Simulation summary

According to r²SCANh, strontium niobium oxynitride (Ima2, No. 46) (remark: without LO-TO splitting) has an ω_max(Γ) of 963 1/cm. According to r²SCANh, beta-gallium(III) selenide (remark: without LO-TO splitting) has an ω_max(Γ) of 288 1/cm. At the r²SCAN level, LiErSe2 (R-3m, No. 166) (remark: without LO-TO splitting) shows an ω_max(Γ) of 252 1/cm. At the r²SCAN level, BaNb2O6 (R3m) (remark: without LO-TO splitting) shows an ω_max(Γ) of 902 1/cm.